{"compound": "CuPdAsS₂", "space_group": "No. 36", "method": "GGA-PBE", "volume [A^3/atom]": 18}
{"compound": "CsFeO2", "space_group": "Ima2", "method": "r2SCANh", "r²SCANh bandgap Eg [eV]": 4.26, "ΔEg (smallest vertical gap minus band gap, r²SCANh) [eV]": 0.07}
{"compound": "Pb₂InTaO₆", "space_group": "No. 14", "method": "r²SCAN", "magnetic moment per atom [μ_B/atom]": 0.0}
{"compound": "MgAgSb", "space_group": "P4/nmm", "method": "PET-MAD, harmonic (on a structure that the potential relaxed and DFT didn't)", "MLIP-predicted lowest ω_opt(Γ) (< 0 if imaginary) [cm^-1]": 19, "MLIP highest zone-center phonon frequency without the non-analytical correction [cm^-1]": 240, "lowest phonon frequency at cell-doubling wavevectors from a machine-learning potential (negative if imaginary) [cm^-1]": 11, "wavenumber of the largest imaginary mode from a machine-learned force field (written as negative, 0 if absent) [cm^-1]": 0, "maximum phonon frequency (machine-learning potential) [cm^-1]": 240, "MLIP-predicted mean phonon wavenumber [cm^-1]": 111}